When a surface Cu atom (bonded to 9 Cu, and to W of the adsorbate; level with the adsorbate-free surface's top heavy atom) beside reacted W(CO)6 (split into C5O5W (on Cu) and CO (on Cu)) on bare Cu(111) slab (coverage 1.14 × 10¹⁴ cm⁻²) is calculated with r2SCAN ΔSCF on r2SCAN+rVV10 geometries (remark: its lab check passed, but had no case like this; other products may be lower), the Cu 2p3/2 XPS peak position on a Fermi-referenced binding-energy scale calibrated with one measured line is 932.68 eV, the EB(Cu 2p3/2) − EB(substrate Cu 2p3/2) is -0.13 eV, the initial-state Cu 2p3/2 chemical shift referenced to the substrate signal is -0.17 eV and the relaxation contribution to the Cu 2p3/2 chemical shift with respect to the substrate peak is 0.04 eV.